First-principles data

[mBJ] Pb₃SnHf₂O₉ [P4/mmm, #123], at 1.5 gigapascals: electron effective mass = 0.36 m0
[DFT-r2SCAN] MgCuGaTe₃ [Cm, #8] (remark: doubtful): electron effective mass = 0.26 m0